Calculated properties

Y$_3$MgNi$_2$ (P4/mmm); r2SCAN; zz component of the Mg electric-field-gradient tensor in its principal axis system -0.62 ×10²¹ V/m²; electric field gradient asymmetry η at the magnesium nucleus 0.00; Mg NQCC (absolute value) 3.00 MHz; highest ν$_{NQR}$(Mg) 0.901 MHz; zz component of the Ni electric-field-gradient tensor in its principal axis system 0.48 ×10²¹ V/m²; electric field gradient asymmetry η at the nickel nucleus 0.00
Nb3AsN (Cmcm); r2SCAN; zz component of the As electric-field-gradient tensor in its principal axis system -3.86 ×10²¹ V/m²; electric field gradient asymmetry η at the arsenic nucleus 0.51; As NQCC (absolute value) 29.0 MHz; highest ν$_{NQR}$(As) 15.1 MHz; zz component of the N electric-field-gradient tensor in its principal axis system -1.92 ×10²¹ V/m²; electric field gradient asymmetry η at the nitrogen nucleus 0.04